Calculated properties

Compound, Symmetry, Theory, Bulk modulus [GPa]
monoclinic Sr₂GdMoO₆, P2₁/c, r2SCAN, 143
NaEuOsH6, F-43m, r2SCAN, 48
monoclinic Ba₂GeSe₄, P2₁/m, r2SCAN+rVV10, 31
CuGePS, Pca21, r2SCAN+rVV10, 88